formula & case & functional & remark & quadrupole coupling C_Q of ¹¹⁵In [MHz] & field-gradient asymmetry η \\
\hline
InGaZnO$_{4}$ in a low-density amorphous state at 5.24 g/cm³ & In atom (with a share of the trapped electrons; neighbours O at 2.09, 2.10, 2.30 and 2.31 Å; nearest metal In at 2.74 Å; 2.71 Å from the defect) at interstitial H (charge -1; as a hydroxyl; nearest metals Zn at 2.5 Å, In at 2.7 Å, In at 2.7 Å, Zn at 3.1 Å and In at 3.3 Å) & r2SCAN meta-GGA & such values missed their lab check, which had only other elements; a learned potential made the glass; it may ionize in a larger cell; metals trap two of the electrons, and in HSE06 such forms are almost never as stable as charge +1; includes a lasting rearrangement of the glass & -300 & 0.64 \\